DFT results

Calculations on the reaction O-H* + MoCl5 → O-MoCl4* + HCl at a full inhibitor layer of HCOOH (bound by HCOOH + OH* → CHO2* + H2O; 4.1 per nm²), less one molecule per cell, on amorphous SiO2 with 4.1 OH per 100 Å² of surface (1.45 nm² cell, gas at 10 Pa) with transition-state theory on r²SCAN+rVV10 (remark: not checked against measurements; one patch of a glass that a learned potential made; the slab has a lower form; with estimated vibrations) yield a log10 of the net rate per site in s⁻¹, ignoring competing reactions (250 °C) of -7.6, a log10 of the net rate per site in s⁻¹, ignoring competing reactions (400 °C) of -6.2 and a log10 of the net rate per site in s⁻¹, ignoring competing reactions (550 °C) of -5.2.

With rev-vdW-DF2, we obtain for the reaction SiCl3N(C(CH3)(NCH3))(CH3)* → SiCl2N(C(CH3)(NCH3))(CH3)* + Cl* on Si-terminated MnP-type RhSi(011) (axes b < a < c) (remark: this method missed its lab check; a lower, chelated state may have been missed; the saddle is mainly another motion than the bond's breaking) an activation barrier from the adsorbed reactant of 0.45 eV.